DFT-r2SCAN gives Ag5NpS5 (C2/m, monoclinic) a nearest-neighbour Ag–S distance of 2.35 Å and a nearest-neighbour Np–S distance of 2.66 Å. DFT-HSE06 predicts that TaF5 (Pnma, orthorhombic) has a calculated minimum direct energy gap of 7.97 eV, a bandgap calculated with spin–orbit coupling (SOC) of 7.90 eV and a calculated direct band gap with SOC of 7.93 eV. DFT-r2SCAN gives Eu2Pd2In (C2/c, monoclinic) a ρ × λ (worst axis) of 37.8 ×10⁻¹⁶ Ω m² and a transport spin polarization of 1 %. r2SCAN+rVV10 predicts that La4BiSb2As (P2/m, monoclinic) has a real part of the dielectric function at 633 nm of 8.4 and an imaginary part of the relative permittivity at 633 nm of 8.6.